First-principles data

According to r2SCAN+rVV10, La/P co-substituted Hf₀.₅Zr₀.₅O₂ (monoclinic, P21/c) with cation fractions of 9.38% and 9.38%, respectively (stress-free, Hf₁₃Zr₁₃La₃P₃O₆₄ SQS supercell, one configuration) has an effective coordination number (ECN) of La of 6.0, an average bond length of La of 2.344 Å, an effective coordination number (ECN) of Hf of 6.1, an average bond length of Hf of 2.112 Å, an effective coordination number (ECN) of Zr of 6.2 and an average bond length of Zr of 2.132 Å.
At the r2SCAN+rVV10 level, HfO₂ + 6.25 at.% La + 6.25 at.% Nb (cation basis), orthorhombic Pbca, antipolar (Hf₂₈La₂Nb₂O₆₄ SQS supercell, one configuration, matched to the polar phase's (001) plane at +2% biaxial strain, own lowest-energy orientation) shows an effective coordination number (ECN) of La of 6.8, an average bond length of La of 2.388 Å, an effective coordination number (ECN) of Hf of 6.7, an average bond length of Hf of 2.150 Å, an effective coordination number (ECN) of Nb of 6.6 and an average bond length of Nb of 2.064 Å.